{"compound": "CoNiBe2 intermetallic", "space_group": "I4/mmm", "system": "(110) face, spin-paired calculation", "method": "r2SCAN", "surface energy [J/m²]": 2.98}
{"compound": "Sr3LaBi3 intermetallic", "space_group": "Cc", "method": "phonons at Γ and the response to a field (r2SCAN+rVV10)", "static permittivity, as AMSET was given it": 24.0, "polar phonon's effective energy [meV]": 15}
{"compound": "Li6TeS2", "space_group": "P-3m1", "method": "HSE06+D3", "computed band gap [eV]": 2.54}
{"compound": "indium tantalum oxide (In3Ta2O6)", "space_group": "P6_3/mcm", "method": "r2SCAN+rVV10, for the best-conducting or the mean polarisation", "energy of the lowest plasmon for the best-conducting or the mean polarisation [eV]": 3.71}
{"compound": "zinc zirconium titanium nitride (Zn2ZrTiN4)", "space_group": "Pmc2_1", "method": "r2SCAN", "density [g/cm³]": 5.33, "energy above competing phases [meV/atom]": 27, "cohesive energy [eV/atom]": 5.13}
{"compound": "Mg2Ti3Rh2AuIn3 (112)", "space_group": "I-4m2", "method": "r2SCAN", "surface energy [J/m²]": 1.32}
{"compound": "platinum tin oxide (PtSnO4)", "space_group": "C2/m", "method": "r2SCAN", "formation energy [eV per atom]": -1.16}
{"compound": "NaTl2Cl3", "space_group": "Cmmm", "method": "r2SCAN", "formation energy [eV per atom]": -1.46}
{"compound": "LaSeS (221)", "space_group": "Pnma", "method": "r2SCAN", "surface energy [J/m²]": 0.58}
{"compound": "NaPd2Se3", "space_group": "P-3m1", "method": "r2SCAN+rVV10", "formation energy [eV per atom]": -0.59}
{"compound": "calcium cadmium selenide (CaCdSe2)", "space_group": "R-3m", "method": "r2SCAN+rVV10", "shear modulus [GPa]": 30, "Young's modulus [GPa]": 78}
{"compound": "BiSbTe3", "space_group": "R3m", "method": "r2SCAN+rVV10", "volume [Å³ per atom]": 34.0}
{"compound": "arsenic trisulfide", "space_group": "C2", "method": "r2SCAN+rVV10", "density [g/cm³]": 3.40, "energy above competing phases [meV/atom]": 9, "cohesive energy [eV/atom]": 3.23, "experimental value": "As2S3 (orpiment, monoclinic, P21/c): density 3.46 g/cm³; As2S3 (phase not stated): cohesive energy 3.32 eV per atom (heats of formation)"}
{"compound": "zircon-type hafnium silicate", "method": "DD-RSH-CAM with spin-orbit coupling", "computed excess of the least direct gap over the band gap by DD-RSH-CAM [eV]": 0.41}
{"compound": "rubidium gallium telluride (RbGaTe2)", "space_group": "C2/m", "method": "r2SCAN+rVV10", "volume [Å³ per atom]": 36.5}
{"compound": "PaB12", "space_group": "Fm-3m", "system": "(110) surface", "method": "r2SCAN", "surface energy [J/m²]": 3.12}